Compound & Symmetry & Case & measured & Theory & Result \\
\hline
ordered HfGe$_{0.5}$Si$_{0.5}$O$_{4}$ & #82 & -1.5% uniaxial strain along [100] & - & DFT-PBEsol & unit cell dimension c 10.48 Å; mass density 8.169 g/cm³; mean nearest-neighbor separation 1.782 Å; d$_{min}$(Hf–first shell) 2.087 Å; longest Hf bond length in the first coordination shell 2.303 Å; ⟨ε$_{⊥}$⟩ 0.496 % \\
ordered PtPdGe$_{0.5}$Si$_{1.5}$ & #6 & - & - & SevenNet-0 (machine-learned potential) & formation enthalpy -0.58 eV atom⁻¹ \\
LuNbSe$_{4}$ & - & atomically thin sheet, +0.75% uniaxial strain in its plane, at right angles to a shortest lattice vector & - & DFT-PBEsol & workfunction 5.69 eV \\
ScGa2AlN4 & P-42m & - & - & DFT-PBEsol & V/N 11.8 Å³/atom \\
Ru & Fm-3m & - & Ru (P63/mmc): bulk modulus 320 GPa & DFT-PBE & B$_{0}$ 319 GPa \\
ordered KTa$_{0.5}$Nb$_{0.5}$O$_{3}$ & #25 & - & KTa0.5Nb0.5O3 (alloy): band gap 3.6 eV & HSE06@PBE & calculated electronic band gap 3.69 eV \\
BAl$_{2}$AsSb$_{2}$ & #156 & - & - & DFT-PBE & B$_{0}$ 64 GPa \\
rock-salt thallium monoiodide & - & - & TlI (α): density 7.07 g/cm³ & DFT-PBE & lattice constant a 7.109 Å; mass density 6.124 g/cm³; mean nearest-neighbor separation 3.555 Å \\